Computed values

triclinic Sn2S3Se (P-1), -3.6% biaxial strain in the (001) plane, other dimensions held by r2SCAN+D3(BJ) -> hole mass (harmonic mean over directions) 0.592 m_e, energy relative to the unstrained cell 20.15 meV/atom, mean in-plane stress, positive in tension -4.014 GPa
cubic CaSiSe3 (Pm-3m) by hybrid DFT (HSE06) -> volume 23.1 Å³ per atom